[HSE12s] intermetallic SrLaAuIn (space group F-43m, #216), substitutional calcium impurity at the lanthanum site (CaLa), 1 in 8: near-Fermi-level density of states (DOS, window half-width ≈ 0.4 eV) = 0.592 states/eV per atom
[HSE06 hybrid DFT] intermetallic PdAu3Cu3Sn5 (space group Cm, #8), neutral copper vacancy (VCu) (next to 1 Au, 1 Cu, 1 Pd and 5 Sn), 36-atom cell: near-Fermi-level density of states (DOS, window half-width ≈ 0.4 eV) = 0.328 states/eV per atom
[OFR2] intermetallic Mo3Pd13 (space group Amm2, #38), substitutional platinum impurity at the palladium site (PtPd) (site 1 of 7), 1 in 26: near-Fermi-level density of states (DOS, window half-width ≈ 0.4 eV) = 0.926 states/eV per atom
[GGA-PBEsol] scandium rhodium germanide (ScRhGe) (space group Pnma, #62), substitutional titanium impurity at the scandium site (TiSc), 1 in 8: near-Fermi-level density of states (DOS, window half-width ≈ 0.4 eV) = 0.537 states/eV per atom
[DFT-LDA] Mg4FePt5Pd4 (space group Cc), far pair: near-Fermi-level density of states (DOS, window half-width ≈ 0.4 eV) = 0.622 states/eV per atom, spin polarisation near the Fermi level = -25.28 %, total spin moment per cell = 7.011 μ_B, largest local spin magnetic moment μ_spin = 2.947 μ_B
[DFT-LDA] intermetallic Zr5Ni4Al (space group P4/m, #83), substitutional niobium impurity at the zirconium site (NbZr) (4-fold site), 1 in 15: near-Fermi-level density of states (DOS, window half-width ≈ 0.4 eV) = 0.848 states/eV per atom
[r2SCAN meta-GGA] GeCu2O4 (space group Fddd, #70), substitutional phosphorus impurity at the germanium site (PGe), 1 in 4 (remark: not the ground state): near-Fermi-level density of states (DOS, window half-width ≈ 0.4 eV) = 0.197 states/eV per atom, spin polarisation near the Fermi level = -99.92 %, total spin moment per cell = 7 μ_B, largest local spin magnetic moment μ_spin = 0.628 μ_B
[HSE06 hybrid DFT] Nb8As3P5 (space group Cmm2, #35), neutral niobium vacancy (VNb) (site 3 of 5), 32-atom cell: near-Fermi-level density of states (DOS, window half-width ≈ 0.4 eV) = 0.302 states/eV per atom
[PBEsol+SOC] UFe2B6 (space group Immm) (remark: doubtful): near-Fermi-level density of states (DOS, window half-width ≈ 0.4 eV) = 0.788 states/eV per atom, largest local spin magnetic moment μ_spin = 0.366 μ_B, maximum on-site orbital magnetic moment (absolute value) = 0.339 μ_B
[GGA-PBEsol] intermetallic HfNi12Al3 (space group P4/mmm, #123), substitutional silver impurity at the nickel site (AgNi) (site 3 of 5), 4.17% Ag: near-Fermi-level density of states (DOS, window half-width ≈ 0.4 eV) = 0.883 states/eV per atom, spin polarisation near the Fermi level = -13.97 %, total spin moment per cell = 2.468 μ_B, largest local spin magnetic moment μ_spin = 0.238 μ_B
[SG4] barium palladium germanide (BaPd6Ge4) (space group P-6m2, #187), substitutional tin impurity at the germanium site (SnGe) (9-fold site), 1 in 12: near-Fermi-level density of states (DOS, window half-width ≈ 0.4 eV) = 0.444 states/eV per atom
[DFT-LDA] scandium titanium tin oxide (Sc2Ti2Sn2O) (space group I4/mmm, #139), neutral nitrogen in an interstitial position (N(i)), 35-atom cell: near-Fermi-level density of states (DOS, window half-width ≈ 0.4 eV) = 0.776 states/eV per atom